DFT results

| compound | case | method | remark | change in the electrostatic potential step (vacuum above minus below) [V] | change in the valence band offset (HfSe2's edge minus the polar layer's) [eV] | change in the conduction band offset (HfSe2's edge minus the polar layer's) [eV] | change in the mean electrostatic potential at HfSe2's atoms relative to the polar layer's [V] |
|---|---|---|---|---|---|---|---|
| single-layer HfSe2 stacked on polar single-layer In2Te3 with the α-In2Se3 structure | 2×2 on √3×√3, rotated 30°, strain on the polar layer, value with P pointing at HfSe2 minus value with P pointing away from it | rev-vdW-DF2 | not checked against measurements; rough, as the gap is nearly or fully closed | 1.329 | -0.500 | -0.504 | 0.498 |